When Cd3S2Se [Cm] (-1.5% biaxial strain in the (100) plane) is calculated with TPSS, the hole mass (harmonic mean over directions) is 0.329 m_e. When L12 NbRu₃ (at 5 GPa) is calculated with DFT (PBE), the theoretical band gap is 0.00 eV. In the lab, NbRu3 (phase not stated) at ambient pressure shows a band gap of 0 eV (a metal, no gap). When ferroelectric LiNbO₃ (-1.5% biaxial strain in the (10-10) plane, other dimensions held) is calculated with HSE06@PBE, the theoretical smallest direct gap is 5.524 eV. In the lab, unstrained LiNbO3 (R3c) shows a smallest direct gap of 4.3 eV (single crystal, 298 K, direct transition). When orthorhombic TiCrO₄ [Pmn2₁] (+0.75% shear strain between [010] and [001]) is calculated with DFT (PBEsol), the net moment is 0.33 μB/atom.